{"formula": "ordered GeS₀.₂₅Se₀.₇₅", "sg": "P2₁", "case": "Sb_{Se} defect (site 1 of 3), 1 in every 12 substituted", "xc": "HSE06", "remark": "doubtful: it includes the strain energy of another functional's geometry", "substitution energy [eV]": 1.72}
{"formula": "Ge6 Ta5 V5", "sg": "Amm2", "case": "Sn_{Ge} defect (site 2 of 4), 1 in every 12 substituted", "xc": "OFR2", "remark": "doubtful: it includes the strain energy of another functional's geometry", "substitution energy [eV]": 1.55}
{"formula": "ZrO2", "sg": "P42/nmc", "case": "Ru substituting for Zr, 1 in 16", "xc": "r²SCAN", "substitution energy [eV]": 9.00}
{"formula": "In1 Ta5", "sg": "C2/m", "case": "Mo_{Ta} defect (site 1 of 3), 1 in every 20 substituted", "xc": "r2SCAN+SOC", "remark": "doubtful: it includes the strain energy of another functional's geometry", "substitution energy [eV]": -0.07}
{"formula": "Hf1 Pt3 Si4 Y2", "sg": "P-4m2", "case": "Ni_{Pt} defect (8-fold site), 1 in every 9 substituted", "xc": "PBEsol", "remark": "doubtful: it relaxed to a cell whose proportions differ from the given one's by over 8%", "substitution energy [eV]": 1.29}
{"formula": "Co1 Ta2", "sg": "I4/mcm", "case": "Sb_{Ta} defect, 1 in every 16 substituted", "xc": "r2SCAN+SOC", "remark": "doubtful: it includes the strain energy of another functional's geometry", "substitution energy [eV]": 0.67}
{"formula": "Cu2 S4 Si1 Sr1", "sg": "I-42m", "case": "Sb_{Si} defect, 1 in every 4 substituted", "xc": "PBEsol", "substitution energy [eV]": 2.99}
{"formula": "Bi4 Ti1", "sg": "C2/c", "case": "Zr_{Ti} defect, 1 in every 6 substituted", "xc": "HSE06", "substitution energy [eV]": -0.14}
{"formula": "barium triselenide", "sg": "Cmcm", "case": "I_{Se} defect (5-fold site), 1 in every 24 substituted", "xc": "LDA", "remark": "doubtful: it includes the strain energy of another functional's geometry", "substitution energy [eV]": -0.93}
{"formula": "YRhInGa4", "sg": "P4/mmm", "case": "Sn substituting for Ga, 1 in 16", "xc": "HSE06", "substitution energy [eV]": 0.50}
{"formula": "Sn5Ge7", "sg": "P3", "case": "As substituting for Ge (next to 4 Sn), 1 in 21", "xc": "vdW-DF2", "remark": "doubtful: it includes the strain energy of another functional's geometry", "substitution energy [eV]": -0.06}
{"formula": "Ta4WRu3", "sg": "I4/mmm", "case": "Nb substituting for Ta, 1 in 16", "xc": "r²SCAN", "substitution energy [eV]": 0.23}
{"formula": "platinum", "case": "Sn_{Pt} defect, 1 in every 27 substituted", "xc": "PET-OMAD-S (machine-learned potential)", "substitution energy [eV]": -1.42}
{"formula": "Ga2Se2Te", "sg": "I41md", "case": "Ni substituting for Ga, 1 in 16", "xc": "SevenNet-0 (machine-learned potential)", "substitution energy [eV]": 1.30}
{"formula": "In5Ga3P8", "sg": "Cm", "case": "Te substituting for P (site 5 of 8), 1 in 24", "xc": "PBEsol", "remark": "doubtful", "substitution energy [eV]": 0.82}
{"formula": "full-Heusler Co₂FeSi", "case": "W_{Fe} defect, 1 in every 8 substituted", "xc": "r²SCAN", "substitution energy [eV]": 1.42}
{"formula": "Ag2Cu", "sg": "P3m1", "case": "Au substituting for Ag (site 6 of 6), 1 in 24", "xc": "MACE-MPA-0 (machine-learned potential)", "substitution energy [eV]": -0.26}
{"formula": "barium thiosilicate", "sg": "P2₁/m", "case": "Ga_{Si} defect, 1 in every 4 substituted", "xc": "r²SCAN", "substitution energy [eV]": 1.80}
{"formula": "Al1 Cu1 Ir1 Nb1", "sg": "F-43m", "case": "In_{Al} defect, 1 in every 8 substituted", "xc": "PET-OMat-S (machine-learned potential)", "substitution energy [eV]": 1.15}
{"formula": "Bi1 Pt2 Te3", "sg": "P-3m1", "case": "In_{Bi} defect, 1 in every 6 substituted", "xc": "mBEEF", "remark": "doubtful: it includes the strain energy of another functional's geometry", "substitution energy [eV]": -0.26}
{"formula": "La3 N1 O1 S2", "sg": "C2/m", "case": "Se_{S} defect (6-fold site), 1 in every 8 substituted", "xc": "HSE06", "remark": "doubtful: it includes the strain energy of another functional's geometry", "substitution energy [eV]": 0.19}
{"formula": "trirutile nickel tantalate", "case": "Cd_{Ni} defect, 1 in every 4 substituted", "xc": "r2SCAN+rVV10", "substitution energy [eV]": 0.06}
{"formula": "Cu1 Ge1 La3 S7", "sg": "P6₃", "case": "P_{S} defect (site 2 of 3), 1 in every 14 substituted", "xc": "LDA", "remark": "doubtful: it includes the strain energy of another functional's geometry", "substitution energy [eV]": 2.93}
{"formula": "Ni3 Ta1", "sg": "Pm-3n", "case": "Cu_{Ni} defect, 1 in every 24 substituted", "xc": "rev-vdW-DF2", "remark": "doubtful: it includes the strain energy of another functional's geometry", "substitution energy [eV]": 0.29}